Calculated properties

When Cd3S2Se [P63mc] (at 2 GPa) is calculated with HSE06 hybrid DFT, the calculated band gap is 1.9 eV. We ran HSE06 hybrid DFT on Ni6In2Sn4BiSb [#1] and found that its calculated band gap is 0.0 eV.